Crystal  Symmetry  Case  Functional  Remark  Result
the gas-phase addition MoOF4 + BCl3 → Mo(BCl2O)ClF4  -  -  ωB97M-V//ωB97X-D3(BJ)  not checked against measurements  ΔH<sub>TS</sub> (298 K, singlet, step 2 of 2, vs. separated reactants) 46.0 kJ/mol
gas-phase dissociation MoMe → Mo + CH3  -  -  r2SCAN-D4//ωB97X-D3(BJ)  not checked against measurements  D_0 1.94 eV
Si3Ge (P-4m2) with Sb on 2.08% of the Si sites (7.5×10²⁰ cm⁻³)  -  ordered alloy, periodic array of neutral dopants, site beside 2 Si and 2 Ge, at the undoped r2SCAN lattice, site symmetry mm2, no spin-orbit coupling  DFT (r2SCAN)  not checked against measurements  calculated undoped band-gap energy E<sub>g0</sub> 0.553 eV
Ga<sub>2</sub>O<sub>3</sub> in the amorphous state  -  Ga atom (neighbours O at 1.87, 1.93, 1.94, 1.95 and 1.96 Å; nearest metal Ga at 2.87 Å; 2.9 Å from the defect) at interstitial H (charge 0; as unbonded H; nearest metals Ga at 2.6 Å, Ga at 2.9 Å, Ga at 2.9 Å, Ga at 2.9 Å and Ga at 3.0 Å)  DFT (r2SCAN)  a learned potential made the glass; the structure isn't a minimum in HSE06; this method's Ga and In couplings were 30 to 70% too small in two measured radicals; the isotropic part lacks core polarization; this form is never the stable one in HSE06  ⁶⁹Ga isotropic hyperfine coupling constant -13.3 MHz; smallest-magnitude principal component of the ⁶⁹Ga HFC tensor -12.8 MHz; intermediate-magnitude principal component of the gallium-69 hyperfine interaction -13.5 MHz; gallium-69 principal hyperfine parameter A of largest magnitude -13.7 MHz
SiGe (F-43m) with In on 1.56% of the Si sites (3.7×10²⁰ cm⁻³)  -  ordered alloy, periodic array of neutral dopants, at the undoped r2SCAN lattice, no spin-orbit coupling  DFT (r2SCAN)  the same calculation in HSE06 missed its lab check  calculated ΔE<sub>g</sub> on doping (host-like band edges) -0.085 eV
C_Ni substitutional defect 3.8 Å beneath the Ni-terminated (100) surface of δ-Ni<sub>2</sub>Si  -  axes b < a < c, C relaxes off the site  RPBE on rescaled rev-vdW-DF2 geometries  the same calculation in rev-vdW-DF2 missed its lab check on pure metals; the clean slab may be magnetic  energy of substituting carbon from gaseous CH<sub>4</sub> less 2 H<sub>2</sub> for nickel, with the removed atom going to ferromagnetic solid nickel 4.36 eV
a-In-Zn-O (cation ratio In:Zn = 1:1)  -  O atom (bonded to 1 In and 3 Zn at 1.91 to 2.34 Å), defect-free, quenched sample 1  HSE06 on r2SCAN geometries  such values missed their lab check; a learned potential made the glass  nuclear quadrupole coupling constant C_Q of ¹⁷O 3.40 MHz
4H-SiC  -  carbon-site vacancy next to a fluorine dopant on a carbon site (VC–FC), 4H polytype, charge +1, on the C site with 4 Si at 1.89 Å and the C site with 4 Si at 1.88 to 1.90 Å  DFT (r2SCAN)  such values missed their lab check  mean C 1s BE shift vs. defect-free bulk in the initial-state approximation (2 atoms 2.7 Å from the defect centre, lower-valued of 2 groups at this distance) 0.27 eV; initial-state C 1s core-level binding energy shift relative to the pristine crystal, averaged over 2 atoms at 2.7 Å from the defect center (higher value of 2 inequivalent site types at that distance) 0.64 eV; initial-state C 1s BE shift vs. the perfect crystal (avg. of 2 atoms, 3.3 Å from defect center) 0.69 eV; initial-state C 1s BE shift vs. the perfect crystal (avg. of 2 atoms, 3.4 Å from defect center) 0.74 eV; ΔE<sub>B</sub>(C 1s) w.r.t. perfect bulk (initial-state approx., 1 atom, 4.6 Å from defect center) 0.65 eV
a-Ga-Zn-O (cation ratio Ga:Zn = 2:1)  -  O atom (neighbours Ga at 1.83 Å (which has 3 O), Ga at 1.86 Å (4 O), Zn at 2.07 Å (4 O); 2.69 Å from the defect) at an O vacancy (charge +1; the missing O was bonded to 3 Ga; nearest metals Ga at 1.6 Å, Ga at 1.9 Å, Ga at 2.2 Å, Zn at 3.4 Å and Ga at 3.5 Å)  DFT (r2SCAN)  a learned potential made the glass; this form is never the stable one in HSE06  site-projected s spin magnetisation (PAW sphere) 0.005 electrons; n<sub>p</sub>↑ − n<sub>p</sub>↓ within the atomic PAW sphere 0.077 electrons
clean C54-TiSi<sub>2</sub>(001)  -  C atom (bonded to H and 2 C, and to Ti of the surface; one of 4 alike) of intact adsorbed CoCp2, coverage 0.64 per nm²  PBEsol ΔSCF on r2SCAN+rVV10 geometries  not checked against measurements; the thin slab distorts; the surface is metastable, as it has a lower form; partly dissociated, with a bond stretched by over 18%  XPS chemical shift of C 1s vs. C bonded to 4 H in CH<sub>4</sub>(g) (adsorbate-free surface work function added) -2.56 eV
a-Ga-Zn-O (cation ratio Ga:Zn = 1:2)  -  O atom (bonded to 2 Ga and 1 Zn; 3.06 Å from the defect) at an O vacancy (charge 0; the missing O was bonded to 2 Ga and 2 Zn; nearest metals Ga at 1.6 Å, Ga at 1.7 Å, Zn at 2.6 Å, Zn at 2.8 Å and Zn at 3.3 Å)  DFT (r2SCAN)  not checked against measurements; a learned potential made the glass; includes a lasting rearrangement of the glass; with the core hole its sign may differ  O 1s binding energy shift in the initial-state approximation, relative to the O mean in the pristine film 0.21 eV; initial-state O 1s core-level binding energy shift relative to the same atom in the defect-free structure -0.26 eV
bare RuAl(110) surface  -  Hf atom (bonded to 4 Cl, and to Al of the surface) of intact adsorbed HfCl4, coverage 1.00 per nm²  r2SCAN ΔSCF on r2SCAN+rVV10 geometries  not checked against measurements; at best metastable, as a reacted form is lower; less sure for a transition metal in a compound  XPS chemical shift of Hf 4f7/2 vs. Hf bonded to 4 Cl in HfCl<sub>4</sub>(g) (adsorbate-free surface work function added) -3.92 eV; initial-state Hf 4f7/2 CLS vs Hf bonded to 4 Cl in HfCl<sub>4</sub>(g), after adding Φ of the adsorbate-free surface -0.74 eV; relaxation contribution to the Hf 4f7/2 chemical shift relative to Hf bonded to 4 Cl in the free HfCl<sub>4</sub> molecule, after addition of the adsorbate-free substrate's work function -3.18 eV
aqueous half-reaction [SnCl4(OH)2]²⁻ + 2 H⁺ + 2 e⁻ ⇌ [SnCl4]²⁻ + 2 H2O  -  -  r2SCAN-D4/SMD//B3LYP-D4 with 12 explicit outer waters  the method's mean absolute error on like measurements is 0.30 V; a species may have a lower form  standard redox potential (vs. SHE) 0.19 V
Si<sub>3</sub>N<sub>4</sub> in the amorphous state  -  reaction Si-N + H2S → Si-SH + H-N of one molecule with one Si-N bond, at one 1.74 Å bond picked as typical, with the attacked Si bonded to 4 N, and the leaving N to 3 Si at angles of 109° and 130° to the bond  transition-state theory on r2SCAN+rVV10  not checked against measurements; a learned potential made the glass; other bonds change too; may be several orders of magnitude too high; includes the molecule's move from another atom, where it may react more easily; the attacked bond doesn't fully break; no tunnelling or back reaction  decadic logarithm of the rate coefficient in s⁻¹ for a molecule in the site neighbouring the bond at 25 °C 0.0
polar orthorhombic ZrO<sub>2</sub> doped with 6.25% Ce (cation-site basis), dopant-ordered by filling adjacent cation planes perpendicular to the Pca2_1 c axis in turn  -  stress-free, Zr30Ce2O64 cell, uniform polarization reversal through the tetragonal structure  r2SCAN+rVV10  not checked against measurements  ferroelectric switching barrier 29.3 meV per formula unit; energy offset of the reversed-polarization state from the starting state, without dopant migration 0.0 meV per formula unit; P<sub>sp</sub> (half the switching charge along c) 50.9 μC/cm²
fragmentation of a free Ge(CF<sub>3</sub>) molecule into Ge⁺ + CF<sub>3</sub>⁻ by inelastic electron scattering  -  -  ωB97M-V//ωB97X-D3(BJ)  not checked against measurements  thermodynamic energy threshold E<sub>thr</sub> at 0 K 8.45 eV
the aqueous cleavage of the Si-Si bond of SiH(OH)-SiH2 in the ring SiH(OH)(SiH2)3 (a cluster model of amorphous silicon) by F⁻  -  3 further explicit waters, etchant at 1 mol/L, associative path  LC-ωPBE-D3(BJ)/SMD//B3LYP-D4  this method missed its lab check; the change with temperature is unreliable  base-10 logarithm of the per-bond Eyring rate in s⁻¹ at 80 °C and an etchant concentration of 1 mol L⁻¹ 4.7
decomposition of adsorbed CHCC(CH)CHC to adsorbed CHCCHC and adsorbed CHC on the Ru(10-15) surface  -  -  rev-vdW-DF2  not checked against measurements  energy change of the surface reaction, each species adsorbed on its own -0.87 eV
neutral complex [MoF<sub>5</sub>(H<sub>2</sub>O)] in water  -  octahedral, doublet  B3LYP-D4/C-PCM with 12 explicit outer waters  -  mean bond length ⟨Mo–F⟩ 1.893 angstrom; average Mo–O<sub>w</sub> bond distance 1.970 angstrom; hydrogen-bond number N<sub>HB</sub> (donor: solute, acceptor: outer waters) 2; number of solute–outer water hydrogen bonds with the solute as acceptor 1
amorphous oxide with a metal composition of In:Ga:Zn = 1:2:1  -  O atom (bonded to 1 In, 1 Ga and 2 Zn; 3.95 Å from the defect) at an O vacancy holding one H (charge -1; as H on metal; the missing O was bonded to 1 In, 1 Ga and 1 Zn; nearest metals Ga at 1.7 Å, In at 2.1 Å, Zn at 2.5 Å, Ga at 2.9 Å and Ga at 3.1 Å)  DFT (r2SCAN)  not checked against measurements; a learned potential made the glass; it may ionize in a larger cell; metals trap two of the electrons, and in HSE06 such forms are almost never as stable as charge +1; without the cell's charged background, about 0.2 eV higher per unit of positive charge; with the core hole its sign may differ  O 1s binding energy shift in the initial-state approximation, relative to the O mean in the pristine film -0.49 eV; initial-state O 1s core-level binding energy shift relative to the same atom in the defect-free structure 0.00 eV
gaseous ScBr3⁺  -  doublet, cation of: scandium tribromide  ωB97X-D3(BJ)  -  zero-point energy correction 0.076 eV
dissociation of an isolated GeF<sub>3</sub>(NH<sub>2</sub>) molecule into GeF<sub>2</sub>(NH<sub>2</sub>) and F⁻ upon capture of a free electron  -  -  B2GP-PLYP-D3(BJ)//ωB97X-D3(BJ)  not checked against measurements  thermodynamic energy threshold E<sub>thr</sub> at 0 K 2.01 eV
LiIrB  Fddd  r2SCAN structure, axes a < b < c  PBEsol + Boltzmann transport with a constant mean free path  not checked against measurements  transverse orbital magnetoresistance ratio averaged over three axes for field times mean free path of 100 T nm 1.5 %; transverse orbital magnetoresistance ratio averaged over three axes for field times mean free path of 1000 T nm 57 %; three-axis-averaged longitudinal orbital magnetoresistance at Bλ = 100 T·nm 0.46 %; three-axis-averaged longitudinal orbital magnetoresistance at Bλ = 1000 T·nm 7.9 %
germanium–hydrogen bond cleavage in GeF<sub>3</sub>-H by HF under aqueous conditions  -  3 further explicit waters, etchant at 1 mol/L, associative path  r2SCAN-D4/SMD//B3LYP-D4  this method missed its lab check  ΔG of the reactant complex vs. separated reactants (25 °C) 29.2 kJ/mol; ΔG of the first intermediate (adduct) vs. separated reactants at 25 °C 8.6 kJ/mol; Gibbs free energy of TS2 (Ge–F bond formation with H transfer) relative to the separated reactants at 25 °C 46.9 kJ/mol; Gibbs free energy of the second intermediate (adduct) relative to the separated reactants at 25 °C 0.0 kJ/mol; Gibbs energy of the third transition state relative to the separated reactants (Ge-H breaks and H transfer, 25 °C) 60.1 kJ/mol; ΔG of the product complex vs. separated reactants (25 °C) -38.7 kJ/mol
substitutional Nb on the Hf site in the TiN(001)/m-HfO<sub>2</sub>(010)/TiN(001) metal–insulator–metal stack  -  3.1 Å from the electrode's outer plane at interface 1, in the monoclinic HfO2, at a site bonded to 7 O, 9.4×10¹³ per cm²  hybrid DFT (HSE06)  one site in one model; includes another atom's leaving its site; includes a wider rearrangement of the stack; another form of the defect shifts it differently; only its sign was checked against measurements  ΔSBH for electrons (positive = increase in effective work function) 0.19 eV
gaseous Ir(NH2)  -  name: amidoiridium  ωB97M-V//ωB97X-D3(BJ)  -  anion energy change on optimisation from the neutral molecule's geometry -0.12 eV
clean Ge(001) 2×1  -  reaction SiH2(g) → SiH2* (addition to dangling bonds; the Si atom bridges the two sites) at the two atoms of one dimer (bare Ge and bare Ge), 2.56 nm² cell  r2SCAN+rVV10  a structure isn't fully relaxed  zero-point vibrational energy (ZPVE) correction to the reaction energy of the product relative to the separated reactants 0.15 eV
H-terminated Si(111) (one H per surface Si atom)  -  etch step (*Si)GeBr3 + HF(g) + H2O(g) → *SiH + GeBr3F(g) + H2O(g) (HF breaking the last Ge-Si back bond, with H2O as the proton's relay), 1.15 nm² cell  transition-state theory on r2SCAN+rVV10  this method missed its lab check on barriers  log₁₀[k(25 °C)/s⁻¹] for reaction from the adsorbed complex -31.6; log₁₀[k(250 °C)/s⁻¹] for reaction from the adsorbed complex -13.4; log₁₀[k(600 °C)/s⁻¹] for reaction from the adsorbed complex -3.7
Al<sub>3</sub>Ti  I4/mmm  titanium on the aluminum site (TiAl), site of multiplicity 2 and symmetry 4/mmm, D022 structure  r2SCAN + dilute-defect thermodynamics  not checked against measurements; uses lower magnetic states in which it wasn't relaxed  apparent defect formation energy at 300 °C, stoichiometric composition 1.34 eV; Arrhenius formation energy at 300 °C in Al-rich material (0.2 at.% excess Al) 2.68 eV; Arrhenius formation energy at 300 °C in Ti-rich material (0.2 at.% excess Ti) 0.00 eV
HfZrO<sub>4</sub>  Pc  gallium dopant on a hafnium site (GaHf), polar orthorhombic phase, Hf and Zr in alternate (001) planes, charge +1, spin 1, about C1 symmetry, nucleus: Hf with 7 O at 2.02 to 2.23 Å, 3.76 Å from the atom with the most spin  r2SCAN on HSE06 geometries  a lower, rearranged state exists  atomic spin population (Voronoi partitioning) -0.016 electrons
Mo(110) (clean surface)  -  surface Mo atom (bonded to 10 Mo, and to N and Si of the adsorbate; 0.1 Å above the adsorbate-free surface's top heavy atom) beside intact adsorbed SiH3(NiPr2), coverage 0.89 per nm²  RPBE ΔSCF on r2SCAN+rVV10 geometries  its lab check passed, but had no case like this; at best metastable, as a reacted form is lower  binding energy E<sub>b</sub> of the molybdenum 3d5/2 level with respect to the Fermi energy after calibration to one experimental line 227.82 eV; Mo 3d5/2 CLS relative to the substrate component -0.08 eV
H_i in a-In-Ga-Zn-O (In:Ga:Zn = 4:1:1)  -  mean over O sites bonded to 1 In + 2 Ga + 1 Zn  DFT (r2SCAN)  a learned potential made the glass; not checked against measurements  E − ⟨E⟩ over O sites at q = +1 0.23 eV